{"compound": "bare C54-TiSi2(001)", "system": "reaction C5H13O2Si* → C3H7* + C2H6O2Si* at a full inhibitor layer of trimethoxy(propyl)silane (bound by Si(nPr)(OMe)3 → SiC5H13O2* + CH3O*; 1.3 per nm²), 1.57 nm² cell", "method": "RPBE//r2SCAN+rVV10", "remark": "r2SCAN+rVV10 missed its lab check on layers' densities and losses; the slab has a lower form", "reaction barrier [eV]": 1.73}
{"compound": "the reaction CpH* → (Cp)* + H* on Al/Sc-terminated Al3Sc(111)", "method": "r2SCAN+rVV10//rev-vdW-DF2", "remark": "the same calculation in rev-vdW-DF2 missed its lab check", "activation barrier relative to the adsorbed reactant [eV]": 0.33, "Ea,app (from the gas-phase reactant) [eV]": -0.98}